{"compound": "low-density amorphous InGaZnO4 (5.53 g/cm³)", "system": "O atom (neighbours Ga at 1.85 Å (which has 4 O), Ga at 1.87 Å (4 O), In at 2.21 Å (5 O); 2.94 Å from the defect) at an O vacancy (charge 0; the missing O was bonded to 2 In and 1 Ga; nearest metals Ga at 1.8 Å, In at 1.8 Å, In at 2.7 Å, Ga at 2.9 Å and Zn at 3.3 Å)", "method": "r2SCAN meta-GGA", "remark": "not checked against measurements; a learned potential made the glass; with the core hole its sign may differ", "O 1s BE shift (initial state only) vs. mean O BE of the defect-free film [eV]": 0.15, "defect-induced initial-state shift in the O 1s binding energy of the same atom [eV]": 0.40}